* B1 Nb1 Ni2 O6 [Pnma, orthorhombic]: r²SCAN+U and HSE06 electronic permittivity 4.31, ionic permittivity 7.45, refractive index 2.08, birefringence 0.073, reflectance below the gap 0.122, electronic polarisability 12.3 Å³ per formula unit
* Ba4InTaO8 [Cmmm], at 600 K: DFT-r2SCAN median free path (heat carriers) 9.3 nm, median speed (heat carriers) 2.5 km/s, median lifetime (heat carriers) 3.7 ps